First-principles data

Crystal	System	Functional	Remark	Energy difference between final and initial states, E_f − Ei [eV]
O vacancy near the interface of SiO2 on the polar faces of 4H-SiC	5.2 Å into the amorphous SiO2 from interface 1, the Si face, (0001), of 4H-SiC against SiO2, total charge 0, reaction: Si-Si + a free H atom → Si• + H-Si, or a bridge of H	r2SCAN+rVV10	one path at one site in one model; the start is hardly a minimum; not checked against measurements	-1.91